Computed values

* La2CoSnO6 (space group P4/mmm), at 6 GPa: DFT-PBEsol (remark: doubtful: the k-mesh, or the interpolation on it, may be too coarse) N(E) within ~0.2 eV of EF 0.167 states/eV per atom, spin polarization P close to the Fermi level -18.24 %
* HfZr (space group P-6m2), at 1.5 GPa: r2SCAN+SOC N(E) within ~0.2 eV of EF 0.749 states/eV per atom, average band velocity magnitude at EF 3.578 10⁵ m/s
* Ni3In3Sb2 (space group Pmm2): DFT-PBEsol N(E) within ~0.2 eV of EF 0.633 states/eV per atom
* cubic PtSi (platinum silicide) (space group P2₁3, cubic): MS2 N(E) within ~0.2 eV of EF 0.222 states/eV per atom
* tetragonal Sr₂TiRuO₆ (space group P4/mmm, tetragonal), on the lattice of Sr2HfRuO6: DFT-PBE N(E) within ~0.2 eV of EF 0.260 states/eV per atom, spin polarization P close to the Fermi level -53.10 %, maximum local spin moment 1.372 Bohr magnetons
* tetragonal Pb₂SnRuO₆ (space group P4/mmm, tetragonal): DFT (LDA) N(E) within ~0.2 eV of EF 0.395 states/eV per atom, spin polarization P close to the Fermi level 12.55 %, maximum local spin moment 0.626 Bohr magnetons
* CsCl-type TmCd (space group Pm-3m): DFT-PBEsol N(E) within ~0.2 eV of EF 4.160 states/eV per atom, average band velocity magnitude at EF 0.885 10⁵ m/s, spin polarization P close to the Fermi level -85.97 %, maximum local spin moment 1.288 Bohr magnetons
* Au2In (space group P63/mmc): DFT-PBEsol N(E) within ~0.2 eV of EF 0.278 states/eV per atom
* zeta-phase Ta₄C₃: DFT (LDA) N(E) within ~0.2 eV of EF 0.309 states/eV per atom
* MnGa (space group P4/mmm), on the lattice of TiGa: PW91 N(E) within ~0.2 eV of EF 0.593 states/eV per atom, average band velocity magnitude at EF 4.459 10⁵ m/s, spin polarization P close to the Fermi level -32.66 %, maximum local spin moment 2.856 Bohr magnetons
* cubic Cr (chromium) (space group Im-3m, cubic): WC N(E) within ~0.2 eV of EF 0.681 states/eV per atom, average band velocity magnitude at EF 5.449 10⁵ m/s, unscreened plasma energy averaged over polarisation directions 7.364 eV, bulk resistivity × MFP, directional mean 5.716 10⁻¹⁶ Ω m²
* hexagonal TiMoN₂ (space group P-6m2, hexagonal): DFT-PBE N(E) within ~0.2 eV of EF 0.333 states/eV per atom, average band velocity magnitude at EF 2.085 10⁵ m/s
* RuIrGeSi (space group Pmn21): r2SCAN+rVV10 N(E) within ~0.2 eV of EF 0.260 states/eV per atom
* hexagonal ordered CrP₀.₅As₀.₅ (space group P-6m2, hexagonal), at 6 GPa: optB88-vdW N(E) within ~0.2 eV of EF 0.673 states/eV per atom, spin polarization P close to the Fermi level 20.49 %, maximum local spin moment 2.020 Bohr magnetons
* monoclinic Sn₂GeSb (space group Cm, monoclinic): PBE+D3 N(E) within ~0.2 eV of EF 0.478 states/eV per atom, average band velocity magnitude at EF 8.953 10⁵ m/s, shear modulus (VRH average) 20.59 GPa, Hill-averaged Young's modulus 54.63 GPa, Voigt-Reuss-Hill Poisson ratio ν_VRH 0.327, longitudinal sound velocity vl (polycrystalline) 3.432 km/s
* trigonal VHfS₂Se₂ (space group P-3m1, trigonal): DFT (LDA) N(E) within ~0.2 eV of EF 0.411 states/eV per atom, spin polarization P close to the Fermi level 58.18 %, maximum local spin moment 1.066 Bohr magnetons
* rhombohedral TaMo₃N₄ (space group R-3m, rhombohedral): DFT-PBEsol N(E) within ~0.2 eV of EF 0.658 states/eV per atom
* orthorhombic ordered Ta₀.₄Nb₀.₆N (space group Immm, orthorhombic): DFT-PBE (remark: doubtful) N(E) within ~0.2 eV of EF 0.328 states/eV per atom
* orthorhombic ZnSnPSb (space group Pmm2, orthorhombic): DFT-r2SCAN (remark: doubtful) N(E) within ~0.2 eV of EF 0.047 states/eV per atom
* orthorhombic WMoO₅ (space group Amm2, orthorhombic): DFT-r2SCAN N(E) within ~0.2 eV of EF 0.287 states/eV per atom
* monoclinic AgCu₂In (space group Pm, monoclinic): PBE+D3(BJ) N(E) within ~0.2 eV of EF 0.325 states/eV per atom
* Na2Ga2Se3Te (space group R3m): PBE+D3(BJ) N(E) within ~0.2 eV of EF 0.906 states/eV per atom
* cubic TiN (titanium nitride) (space group Fm-3m, cubic), on the lattice of ZrN: DFT-PBE N(E) within ~0.2 eV of EF 0.584 states/eV per atom, average band velocity magnitude at EF 5.482 10⁵ m/s
* rhombohedral V₂CSi (space group R-3m, rhombohedral): DFT (LDA) N(E) within ~0.2 eV of EF 1.020 states/eV per atom, average band velocity magnitude at EF 2.774 10⁵ m/s